According to r2SCAN+SOC, WC-type TaN (+0.75% biaxial strain in the (10-10) plane) has a density of states within about 0.2 eV of the Fermi level of 0.025 states/eV per atom, an energy relative to the unstrained cell of 3.042 meV/atom and a mean in-plane stress, positive in tension of 5.993 GPa. At the HSE06+D3 level, Se<sub>2</sub>S in C2, No. 5 (+0.5% biaxial strain in the (010) plane) shows a calculated band gap of 2.49 eV. According to r2SCAN, La4Sc in I4/m has a resistivity times mean free path, ρλ (along c) of 12.09 10⁻¹⁶ Ω m². According to MACE-MPA-0 (machine-learned potential), TaNbC2 in Pmmn (remark: without LO-TO splitting) has a top optical phonon of 642 cm⁻¹.